Computed values

the gas-phase reaction AsF → As + F was studied in ωB97M-V//PBE0-D3(BJ), where its bond dissociation enthalpy at 298 K equals 411.3 kJ/mol, its Gibbs energy of reaction at 298 K and 1 bar equals 383 kJ/mol, its Gibbs energy of reaction at 500 K and 1 bar equals 363 kJ/mol and its Gibbs energy of reaction at 700 K and 1 bar equals 342 kJ/mol.
A Hf atom (in C10H11HfO; bonded to O and 10 C, and to O of the surface) of the adsorbed product of the step O-Hf(C5H5)2Cl* + H2O → O-Hf(C5H5)2(OH)* + HCl (earlier: HfCp2Cl2 binds at O-H and loses Cl as HCl) on α-cristobalite SiO<sub>2</sub> (101) with silanol number α<sub>OH</sub> = 4.9 nm⁻² (single silanols) (adsorbate coverage of 0.61 per nm²) was studied in HSE06 ΔSCF on r2SCAN+rVV10 geometries (remark: its lab check passed, but had no case like this; its calibration, in a metal, may not carry over; the product may have lower forms; less sure for a transition metal in a compound), where its core-level Hf 4f7/2 binding energy (from the vacuum level of the adsorbate-free surface, calibrated to one measured line) equals 21.87 eV.